Simulation summary

Calculations on the Zr_{Nb} defect (15-fold site) in Nb5AlSn2 (C2/c, #15) (1/20 substitution) with r²SCAN (remark: doubtful: the cells may differ in a second way, such as a distortion that only some of them made, so their differences needn't come from the stated change) yield a density of states N(E) averaged over approximately EF ± 0.4 eV of 0.587 states/eV per atom.